Computed values

[r²SCAN+rVV10] ordered ScSe0.5S0.5 (R3m, rhombohedral), (11-20) surface, 5.5 Å slab: surface formation energy = 1.3 J/m^2